Calculated properties

When an O atom (bonded to 2 Ga; 2.71 Å from the defect) at an O vacancy (charge 0; the missing O was bonded to 3 Ga; nearest metals Ga at 1.4 Å, Ga at 1.6 Å, Ga at 2.0 Å, Ga at 2.8 Å and Zn at 3.1 Å) in amorphous gallium-zinc oxide (5:1 Ga:Zn) is calculated with r²SCAN (remark: not checked against measurements; a learned potential made the glass; with the core hole its sign may differ), the O 1s BE shift (initial state only) vs. mean O BE of the defect-free film is -0.92 eV and the O 1s binding energy shift without final-state effects, relative to the same atom in the absence of the defect is 0.05 eV.

We ran PBEsol on HSE06 geometries on Mn on Si's site in 3C-SiC (space group F-43m) (3C polytype, charge 0, spin 3/2, about Cs symmetry, nucleus: Si with 4 C at 1.88 to 1.89 Å, 3.09 Å from the atom with the most spin, mean of 2 alike, the higher in isotropic coupling's size of 2 such) (remark: the isotropic part lacks core polarization) and found that its isotropic ²⁹Si hyperfine parameter A_iso is -10.7 MHz and its axial component b of the ²⁹Si hyperfine tensor (A∥ = a + 2b) is -0.83 MHz.

When the reaction Sn-O + H2 → Sn-H + H-O of one molecule with one Sn-O bond in SnO₂ in the amorphous state (at one 2.05 Å bond picked for a low transition state, with the attacked Sn bonded to 5 O, and the leaving O to 3 Sn at angles of 102° and 131° to the bond) is calculated with transition-state theory on r²SCAN+rVV10 (remark: not checked against measurements; a learned potential made the glass; other bonds change too; reducing the cations instead may be far more favourable; the H passes by way of another atom; the attacked bond doesn't fully break; no tunnelling or back reaction), the log₁₀ A (pre-exponential factor A in s⁻¹, with zero-point correction, 25 °C) is 13.1, the log₁₀ A (pre-exponential factor A in s⁻¹, with zero-point correction, 400 °C) is 13.0 and the log₁₀ A (pre-exponential factor A in s⁻¹, with zero-point correction, 900 °C) is 12.9.

We ran HSE06-D3(BJ)//r²SCAN+rVV10 on a neutral N atom on Si's site in Cl-terminated Si(110) (1.25 nm² cell) (remark: r2SCAN+rVV10 missed its lab check; includes a rearrangement of the surface; includes the strain of a crowded layer; its electronic state is in doubt; other bonds change too; the dopant has lost some of that site's bonds) and found that its surface segregation energy from the 6th atomic layer, negative if favorable is -0.92 eV.

When the reaction AsH2* + H* → AsH* + H2(g) (elimination from an adsorbed fragment; the group's H leaves with the other site's H) at two bonded surface atoms (Ga-AsH2 and Sb-H) on otherwise bare GaSb(110) (1.58 nm² cell) is calculated with HSE06-D3(BJ)//r²SCAN+rVV10 (remark: not checked against measurements), the reaction energy to the separated products at the best site found is 0.35 eV.

When chromium diffusion by exchange with a vacancy in hafnium boride HfB₂ (space group P6/mmm, No. 191) (on Hf's site, paired with a vacancy of Hf) is calculated with PBEsol on r²SCAN geometries, the magnetic moment of Cr in the lowest-energy state is 1.10 Bohr magnetons.

We ran RPBE//rev-vdW-DF2 on Si2H6 adsorbed on Si-terminated tetragonal MoSi2(112) precovered with 9.7 CO per nm² (1.24 nm² cell) (remark: the same calculation in rev-vdW-DF2 missed its lab check on clean surfaces; the surface itself rearranges; the layer has a lower arrangement that the search missed; may include a further rebuilding of the surface) and found that its adsorption energy (negative values indicate binding) is 0.37 eV and its adsorption energy penalty vs. the clean surface (positive = weaker binding) is 0.16 eV.

We ran rev-vdW-DF2 on the band of the Si-O stretch of OH bonded to Si (the higher in wavenumber of 2 such; one mode per cell) at the reacting site after the step O-SiMe3* + SiH2(NEt2)2 → O-SiH2(NEt2)* + SiMe3(NEt2) (earlier: SiMe3(NMe2) binds at O-H and loses NMe2 as HNMe2) on alpha-cristobalite SiO₂ (101) surface carrying 4.9 × 10¹⁴ single silanols/cm² (1.6 nm² cell) (remark: not checked against measurements; the product may have lower forms) and found that its integrated IR absorption intensity per cell, polarised along the surface normal is 150 km/mol.